Simulation summary

## rhombohedral ordered In0.5Ga0.5Te (space group R-3m, rhombohedral), (11-20) surface plane, 6.3 Å thick film
DFT (PBE) results
remark: doubtful: it includes the strain energy of another functional's geometry
surface energy σ: 0.24 J/m²

## tetragonal ordered Cs0.5Rb0.5Cl (space group P4/mmm, tetragonal), (110) surface plane, 10.1 Å thick film
PET-OMat-S (machine-learned potential) results
surface energy σ: 0.09 J/m²